Simulation summary

Ge1 Hf1 Rh1 [P-62m]; PBEsol; volume per atom: 16.0 Å3/atom